Calculated properties

Cd$_2$MnO$_4$ (space group Fmmm, No. 69), 7.5 GPa | LDA | net moment: 0.00 μB/atom
Co$_3$Cu$_3$Cd$_2$N$_2$ (space group P-4m2, No. 115), (001) biaxial strain, ε = +1.6% | r2SCAN | net moment: 0.30 μB/atom
FePdNi$_6$ (space group P4/mmm, No. 123) | LDA | net moment: 0.83 μB/atom
CdMnSe$_2$ (space group I4$_1$/amd, No. 141) | PBEsol | net moment: 0.00 μB/atom
MnB2 (space group P6/mmm), +1.5% biaxial strain in the (0001) plane | LDA | net moment: 0.00 μB/atom; vs lab value: unstrained MnB2 (AlB2 type, P6/mmm): saturation moment per atom 0.0633 μB
CoSO4 (space group Cmcm), spins alternating (001) planes | PBEsol | net moment: 0.00 μB/atom
Fe$_2$Sb (space group P4/nmm, No. 129) | PBE (remark: not the ground state) | net moment: 0.00 μB/atom
Fe$_2$IrPd (space group P4/mmm, No. 123), (001) biaxial strain, ε = -1.6% | revPBE | net moment: 0.00 μB/atom